{"compound": "non-crystalline In-Ga oxide of metal composition In:Ga = 1:2", "system": "O atom (bonded to 3 Ga at 1.80 to 2.00 Å), defect-free, melt-quenched sample 4", "method": "LAK on r2SCAN geometries", "remark": "such values missed their lab check; a learned potential made the glass", "¹⁷O QCC (C_Q) [MHz]": 5.40}
{"compound": "a-In–Ga–Zn–O with cation ratio In:Ga:Zn = 1:2:1", "system": "O atom (bonded to 1 In and 2 Ga; 1.92 Å from the defect) at interstitial H (charge -1; as a hydroxyl; nearest metals Ga at 2.3 Å, Ga at 2.4 Å, In at 2.5 Å, Ga at 2.6 Å and In at 2.9 Å)", "method": "HSE06 on r2SCAN geometries", "remark": "such values missed their lab check; a learned potential made the glass; metals trap two of the electrons, and in HSE06 such forms are almost never as stable as charge +1; includes a lasting rearrangement of the glass", "¹⁷O QCC (C_Q) [MHz]": 5.47}
{"compound": "non-crystalline Ga-Zn oxide of metal composition Ga:Zn = 5:1", "system": "O atom (bonded to 2 Ga and 1 Zn; 2.58 Å from the defect) at an O vacancy holding two H (charge +2; as one H on metal and a hydroxyl; the missing O was bonded to 3 Ga; nearest metals Ga at 1.8 Å, Ga at 2.0 Å, Ga at 2.2 Å, Ga at 3.1 Å and Zn at 3.6 Å)", "method": "HSE06 on r2SCAN geometries", "remark": "such values missed their lab check; a learned potential made the glass", "¹⁷O QCC (C_Q) [MHz]": 5.52}
{"compound": "a-In–Ga–Zn–O with cation ratio In:Ga:Zn = 1:3:2", "system": "O atom (bonded to 1 In and 2 Ga; 2.73 Å from the defect) at interstitial H (charge -1; as H on metal; nearest metals Zn at 1.8 Å, In at 2.0 Å, Zn at 2.6 Å, Ga at 2.8 Å and Ga at 2.9 Å)", "method": "r2SCAN meta-GGA", "remark": "such values missed their lab check; a learned potential made the glass; usually not the lowest form at this charge", "¹⁷O QCC (C_Q) [MHz]": 2.94, "quadrupole asymmetry parameter η": 0.81}
{"compound": "In2O3 in the amorphous phase", "system": "O atom (bonded to 4 In; 3.36 Å from the defect) at interstitial H (charge -1; as a hydroxyl; nearest metals In at 2.5 Å, In at 2.6 Å, In at 2.7 Å, In at 2.9 Å and In at 3.0 Å)", "method": "HSE06 on r2SCAN geometries", "remark": "such values missed their lab check; a learned potential made the glass; it may ionize in a larger cell; metals trap two of the electrons, and in HSE06 such forms are almost never as stable as charge +1", "¹⁷O QCC (C_Q) [MHz]": 2.52}
{"compound": "a-In–Ga–Zn–O with cation ratio In:Ga:Zn = 2:3:1", "system": "O atom (bonded to 1 In and 2 Ga; 3.21 Å from the defect) at an O vacancy (charge 0; the missing O was bonded to 1 In and 2 Ga; nearest metals In at 1.3 Å, Ga at 1.8 Å, Ga at 2.4 Å, In at 3.3 Å and Zn at 3.5 Å)", "method": "LAK on r2SCAN geometries", "remark": "such values missed their lab check; a learned potential made the glass", "¹⁷O QCC (C_Q) [MHz]": 4.09}
{"compound": "amorphous In-Ga oxide (In:Ga = 1:5)", "system": "O atom (bonded to 3 In and 1 Ga; 3.98 Å from the defect) at interstitial H (charge -1; as H on metal; nearest metals Ga at 1.6 Å, In at 2.1 Å, Ga at 3.0 Å, Ga at 3.0 Å and Ga at 3.3 Å)", "method": "LAK on r2SCAN geometries", "remark": "such values missed their lab check; a learned potential made the glass; usually not the lowest form at this charge", "¹⁷O QCC (C_Q) [MHz]": -3.48}
{"compound": "a-In–Ga–Zn–O with cation ratio In:Ga:Zn = 4:1:1", "system": "O atom (bonded to 2 In, 1 Ga and 1 Zn; 3.03 Å from the defect) at interstitial H (charge +1; as a hydroxyl; nearest metals Zn at 2.4 Å, Zn at 2.5 Å, In at 2.6 Å, Ga at 2.6 Å and Ga at 2.8 Å)", "method": "r2SCAN meta-GGA", "remark": "such values missed their lab check; a learned potential made the glass", "¹⁷O QCC (C_Q) [MHz]": 1.91, "quadrupole asymmetry parameter η": 0.81}
{"compound": "a-In–Ga–Zn–O with cation ratio In:Ga:Zn = 1:3:6", "system": "O atom (bonded to 1 In, 1 Ga and 1 Zn; 2.66 Å from the defect) at an O vacancy holding one H (charge -1; as H on metal; the missing O was bonded to 1 Ga and 3 Zn; nearest metals Zn at 1.5 Å, Ga at 1.7 Å, Zn at 2.0 Å, Zn at 2.3 Å and Ga at 3.4 Å)", "method": "r2SCAN meta-GGA", "remark": "such values missed their lab check; a learned potential made the glass; metals trap two of the electrons, and in HSE06 such forms are almost never as stable as charge +1", "¹⁷O QCC (C_Q) [MHz]": 5.07, "quadrupole asymmetry parameter η": 0.66}
{"compound": "amorphous In-Zn oxide (In:Zn = 1:2)", "system": "O atom (bonded to 2 In and 2 Zn; 2.96 Å from the defect) at interstitial H (charge -1; as H on metal; nearest metals Zn at 1.8 Å, In at 2.0 Å, Zn at 2.8 Å, Zn at 3.0 Å and In at 3.0 Å)", "method": "HSE06 on r2SCAN geometries", "remark": "such values missed their lab check; a learned potential made the glass; usually not the lowest form at this charge", "¹⁷O QCC (C_Q) [MHz]": 1.63}
{"compound": "a-In–Ga–Zn–O with cation ratio In:Ga:Zn = 1:1:4", "system": "O atom (bonded to 4 Zn; 2.90 Å from the defect) at interstitial H (charge -1; as H on metal; nearest metals Zn at 1.6 Å, Zn at 1.7 Å, In at 2.9 Å, In at 2.9 Å and Zn at 3.0 Å)", "method": "r2SCAN meta-GGA", "remark": "such values missed their lab check; a learned potential made the glass; usually not the lowest form at this charge", "¹⁷O QCC (C_Q) [MHz]": 1.98, "quadrupole asymmetry parameter η": 0.78}
{"compound": "non-crystalline In-Zn oxide of metal composition In:Zn = 5:1", "system": "O atom (bonded to 2 In and 1 Zn at 1.95 to 2.15 Å), defect-free, melt-quenched sample 7", "method": "r2SCAN with semicore states", "remark": "such values missed their lab check; a learned potential made the glass", "¹⁷O QCC (C_Q) [MHz]": -3.29}